Simulation summary

We ran hybrid DFT (HSE06) on inverse spinel SnZn<sub>2</sub>O<sub>4</sub> [Imma] and found that its least vertical distance from the electrons' band to the next, near its edge, in HSE06, up to 5 eV is 3.38 eV.